Calculated properties

With HSE06, we obtain for BaRh3Zn2 (P6/mmm) (-1.2% biaxial strain in the (0001) plane) (remark: doubtful: the average over energy may be far from the value at the Fermi level itself, and can even change the other way) an electronic density of states near the Fermi level (within about 0.2 eV) of 0.397 states/eV per atom.
With r²SCAN, we obtain for Ba2IrO6 (Fm-3m) (+3% biaxial strain in the (110) plane) a crystal density of 6.627 g/cc, a mean nearest-neighbor separation of 2.080 Å and an ε⊥ (normal to the (110) plane) of -2.504 %.
Calculations on MoPt5Cu4 (P4/mmm) with PET-OMat-S (machine-learned potential) yield a cell volume per atom of 14.1 Å3/atom.
Calculations on VWMnGe (F-43m) with PBEsol+DMFT (remark: not the ground state) yield a largest paramagnetic-state d-shell local moment at long times of 1.196 μB, a maximum equal-time d-shell moment of 2.335 μB and a mass enhancement factor of 1.921.